DFT results

| Compound | Symmetry | System | Theory | Remark | Result |
|---|---|---|---|---|---|
| Bi8Se5S | C2/m | - | rev-vdW-DF2 | - | density of states within about 0.4 eV of the Fermi level 0.175 states/eV per atom; energy of mixing from Bi4Se3 and Bi4S3 in the R-3m structure -1.260 meV/atom |
| TiTaNb2Co8 | P-4m2 | neutral Nb-on-Co antisite defect (site 2 of 2), 24-atom simulation cell | DFT (r2SCAN) | doubtful | density of states within about 0.4 eV of the Fermi level 1.098 states/eV per atom; spin polarisation near the Fermi level -4.45 %; net spin moment of the cell 20.89 μB; largest spin moment on one atom 1.597 μB |
| Zr3Cu4Ge2 | P31m | - | AM05 | - | density of states within about 0.4 eV of the Fermi level 0.394 states/eV per atom |
| Ni4Cu3Zn | I4/mmm | Al atom occupying a Zn lattice site, 1 of 4 replaced | BEEF-vdW | - | density of states within about 0.4 eV of the Fermi level 1.052 states/eV per atom |
| A15 V3Al | - | - | hybrid DFT (HSE06) | - | density of states within about 0.4 eV of the Fermi level 0.702 states/eV per atom; spin polarisation near the Fermi level -44.27 %; largest spin moment on one atom 0.546 μB |
| Ag2In9Pb | C2/m | long dopant–dopant distance | DFT (LDA) | - | density of states within about 0.4 eV of the Fermi level 0.422 states/eV per atom |
| TiAu2 | I4/mmm | - | optPBE-vdW | - | density of states within about 0.4 eV of the Fermi level 0.701 states/eV per atom; spin polarisation near the Fermi level 25.51 %; largest spin moment on one atom 0.297 μB |
| TiAgAl2 | I-4m2 | neutral Al vacancy (site 2 of 2), 36-atom cell | DFT (r2SCAN) | - | density of states within about 0.4 eV of the Fermi level 0.755 states/eV per atom |
| Sc4C2Bi | R-3m | - | DFT (LDA) | - | density of states within about 0.4 eV of the Fermi level 0.637 states/eV per atom |
| HfPdIn | P31m | - | r²SCAN+SOC | - | density of states within about 0.4 eV of the Fermi level 0.432 states/eV per atom |
| BaMgAgGe2 | I-4m2 | - | AM05 | - | density of states within about 0.4 eV of the Fermi level 0.291 states/eV per atom |
| Ti3Cu3O | Fd-3m | Cd substituting for Ti, 1 in 12 | DFT (r2SCAN) | - | density of states within about 0.4 eV of the Fermi level 0.792 states/eV per atom |
| NbTi5O12 | C2/m | neutral O monovacancy (site 4 of 5), 36-atom simulation cell | DFT (r2SCAN) | - | density of states within about 0.4 eV of the Fermi level 0.486 states/eV per atom |
| Ni2AlSiGe2 | P1 | - | DFT (r2SCAN) | - | density of states within about 0.4 eV of the Fermi level 0.225 states/eV per atom; energy of mixing from Ni2AlGe3 and Ni2AlSi3 in the C2221 structure 10.06 meV/atom |
| Ca5As3 | P63/mcm | Ta atom occupying a Ca lattice site (14-fold site), 1 of 20 replaced | GAM | - | density of states within about 0.4 eV of the Fermi level 0.437 states/eV per atom |
| Ti4MoC5 | R-3m | Hf atom occupying a Ti lattice site (site 1 of 2), 1 of 16 replaced | hybrid DFT (HSE06) | - | density of states within about 0.4 eV of the Fermi level 0.184 states/eV per atom |